Q: What does rev-vdW-DF2//r2SCAN+rVV10 give for the etch step H2O2(g) → H2O (near the surface, with no covalent bond to it) + O (on its neighbour Si and the site's own Si), with the surface's Si-Si (the named bond) parted (the first reaction of H2O2 near the Si-Si back bond of (*Si)2SiF2; once the site has reacted with 1 HF) on Si(100)(2×1)-H, one H atop each dimer atom (A = 1.18 nm² per surface cell) (remark: r2SCAN+rVV10 missed its lab check on barriers; another bond may react more easily)?
A: The intrinsic activation energy (relative to the adsorbed reactant) is 0.37 eV, the energy of the transition state relative to the isolated reactants is 0.09 eV, the reverse reaction barrier is 5.31 eV and the effective barrier, defined as the largest rise from any state to a later state is 0.37 eV.

Task: estimate the optB88-vdW//r2SCAN+rVV10 result for the reaction Mo(CO)6 → MoC6O6(CH3)* (in which the surface's Si-C bond parts, with what it took from the surface in brackets) on amorphous SiO2 with 4.1 Si-CH3 per nm² (1.45 nm² cell) (remark: r2SCAN+rVV10 missed its lab check on barriers; may include the release of crowding strain; one patch of a glass that a learned potential made; the slab may have a lower form).
Answer: E_a from the adsorbed state 3.52 eV and apparent barrier (transition state vs. separated reactants) 2.82 eV

Task: estimate the optB88-vdW//r2SCAN+rVV10 result for the reaction Ta(NMe2)5 → Ta(NMe2)4* + NMe2* (Ta(NMe2)5 = pentakis(dimethylamido)tantalum) at a full inhibitor layer of (dimethylamino)trimethylsilane (bound by SiMe3(NMe2) → SiC5H14N* + ½ H2; 2.0 per nm²), less one molecule per cell, on clean W(110) (slab cell with a surface area of 1.48 nm²) (remark: not checked against measurements; its electronic state is in doubt; the top may be a constrained point on the way into the layer).
Answer: E_a from the adsorbed state 1.07 eV

Task: estimate the ωB97M-V//r2SCAN+rVV10 result for the reaction GeH4(g) + Cl* → GeH3* + HCl(g) (exchange with a surface group; the two bonds swap partners) at a surface Ge atom next to Ge on Cl-covered Si(001)-2×1 (lateral cell area of 2.36 nm²) (remark: not checked against measurements).
Answer: activation barrier from the adsorbed state 1.59 eV, apparent activation energy (TS relative to the separated reactants) 1.42 eV and reverse activation barrier measured from the adsorbed final state 1.33 eV

Task: estimate the RPBE//r2SCAN+rVV10 result for the reaction TiCl4 → TiCl3* + Cl* (dissociative adsorption) on Ru(0001), with a quarter layer of O in hcp hollows (2×2) (1.01 nm² cell) (remark: r2SCAN+rVV10 missed its lab check on barriers; the saddle may be that of another motion).
Answer: activation barrier from the adsorbed state 0.30 eV, apparent activation energy (TS relative to the separated reactants) -0.09 eV and E_a,rev 0.04 eV

Q: What does optB88-vdW//r2SCAN+rVV10 give for the reaction C3H9OSi* + H2 → C3H10OSi + H* at a full inhibitor layer of (dimethylamino)trimethylsilane (bound by SiMe3(NMe2) + H* → SiC3H9* + C2H7N; 2.7 per nm²) on amorphous MoO3 with 4.1 OH per nm² (a model of molybdenum's native oxide) (1.46 nm² cell) (remark: r2SCAN+rVV10 missed its lab check on layers' densities and losses; a higher saddle may lie on the way; one patch of a glass that a learned potential made)?
A: The E_a from the adsorbed state is 1.31 eV and the apparent barrier (transition state vs. separated reactants) is 1.28 eV.

Task: estimate the rev-vdW-DF2//r2SCAN+rVV10 result for the etch step (*Ge)(*GeH)GeF2 + HCl(g) → (*Ge)GeClF2 + *GeH2 (HCl breaking the Ge-Ge chain bond; once the site has reacted with 1 HF) on Ge(110):H (1 H per top Ge) (1.36 nm² slab model) (remark: r2SCAN+rVV10 missed its lab check on barriers).
Answer: energy barrier from the adsorbed reactants to the transition state 1.43 eV, E(TS) − E(separated reactants) 1.15 eV and E_a,rev 0.75 eV

Q: What does rev-vdW-DF2//r2SCAN+rVV10 give for the reaction N-H* + BuCHCH2 → N-(BuCHCH2·H)* (BuCHCH2 = 1-hexene) on amorphous Si₃N₄ surface with 4.3 NH₂ nm⁻² and 4.3 NH nm⁻² (slab cell with a surface area of 1.16 nm²) (remark: r2SCAN+rVV10 missed its lab check on barriers; its edge-sharing tetrahedra may be unusually reactive; one patch of a glass that a learned potential made; the slab has a lower form)?
A: The E_a from the adsorbed state is 1.97 eV and the apparent barrier (transition state vs. separated reactants) is 1.36 eV.

Task: estimate the r2SCAN+rVV10 result for the etch step HF(g) → F (on 1 Ti) + H (on 1 O) (HF splitting its H-F bond, starting over Ti and O) on (110)-oriented rutile TiO₂ with a bare surface (A = 1.15 nm² per surface cell) (remark: not checked against measurements; no saddle was found; sensitive to the slab's thickness).
Answer: ΔE‡ relative to the initial state 0.00 eV

Task: estimate the HSE06-D3(BJ)//r2SCAN+rVV10 result for the reaction HexSH → C6H13S* + H* (by S-H scission; HexSH = hexanethiol) on amorphous HfO₂ with 6.7 OH per 100 Å² of surface (slab cell with a surface area of 1.19 nm²) (remark: r2SCAN+rVV10 missed its lab check on barriers; one patch of a glass that a learned potential made; other bonds change too).
Answer: E_a from the adsorbed state 0.41 eV and apparent barrier (transition state vs. separated reactants) -1.04 eV

Task: estimate the r2SCAN+rVV10 result for the reaction SiH2(g) → SiH2* (addition to dangling bonds; the Si atom bridges the two sites) at two neighbouring top atoms (bare C and bare C) on otherwise H-covered 4H-SiC(000-1) (0.98 nm² cell) (remark: this method missed its lab check on barriers; a spin crossing wasn't calculated; no saddle was found).
Answer: ΔE‡ (from the start of the path) 0.00 eV